Calculated properties

1. La4Ge3 (lanthanum germanide) (space group I-43d): r²SCAN, at 300 K with vibrations equilibrium volume at room temperature (r2SCAN + phonons) 29.92 Å3/atom
2. HgAl2S4 (space group Fd-3m): HSE06 formation energy from the elements -0.96 eV atom⁻¹
3. Cs2RbAg3As2 (cesium rubidium silver arsenide) (space group R-3m): r²SCAN+rVV10 with independent particles and r²SCAN+rVV10's gap, where absorption reaches 1 per μm (remark: by direct transitions alone, 0.26 eV above the indirect gap) photon energy at which the absorption coefficient reaches 1 μm⁻¹ 1.90 eV
4. Na2CO3 (space group C2): r²SCAN formation energy from the elements -1.88 eV atom⁻¹; vs experimental value: Na2CO3 (C2/m): formation enthalpy = -1130.7 kJ/mol, or -1.9531 eV/atom (298.15 K)
5. NbS2Br2 (space group P-1): DD-r²SCANH with spin-orbit coupling offset of the lowest direct gap above the band gap computed with DD-r²SCANH 0.03 eV
6. GaAgGeSe4 (space group I-4): at 0 K, r²SCAN+rVV10 largest component of the clamped Pockels tensor 5.92 pm/V, maximum clamped electro-optic figure of merit n³r 116.2 pm/V, constant-strain n³r normalised by the permittivity along the field for the most favourable direction 11.85 pm/V
7. intermetallic Li3PdPt2 (space group P-3m1): r²SCAN bulk resistivity at room temperature 4.3 uOhm cm
8. ReAlSi (rhenium aluminum silicide) (space group Fmm2): r²SCAN lightest principal electron mass 0.29 mₑ, heaviest principal electron mass 0.85 mₑ, electron density-of-states effective mass 1.49 mₑ, vertical energy gap from the conduction band edge to the next band up 0.53 eV, minimum interband spacing to the next-higher band over near-edge electron states 0.02 eV, m_h* along the lightest direction 0.20 mₑ
9. Na3ON3 (space group R-3m): vdW-DF-cx theoretical electronic band gap 2.45 eV
10. Tl2Ti4O9 (thallium titanium oxide) (space group C2/m): r²SCAN, averaged at 300 K ⟨m_h*⟩ 4.09 mₑ
11. YCuZnP2 (space group P2/m): r²SCAN theoretical density 5.27 g/cc, cohesion energy 4.17 eV atom⁻¹, total DOS at the Fermi energy 0.014 per eV per atom
12. NbCoP2 (niobium cobalt phosphide) (space group Pnma): r²SCAN signed spin polarisation of the current (majority +, minority −) 0.0 %, min. plasma freq. over all directions 2.24 eV, max. eigenvalue of the ω_p tensor 3.70 eV, ρλ 18.1 10⁻¹⁶ Ω m², resistivity × electron MFP, best axis 12.8 10⁻¹⁶ Ω m², worst-axis ρλ product 32.1 10⁻¹⁶ Ω m²